Crystal, Space group, Case, Method, Calculated band gap [eV], observed
La2ZnZrO6, No. 148, -, LDA, 3.7, -
rutile hafnium oxide, -, -, GW (G0W0@PBE), 5.8, "HfO2 (monoclinic, P21/c): band gap = 5.8 eV"
NbWTe4, No. 187, "+3% uniaxial strain along [1-100], other dimensions held", rev-vdW-DF2, 0.0, -
ordered Si0.5Ge0.5O2, No. 14, -, HSE06@PBE, 5.1, -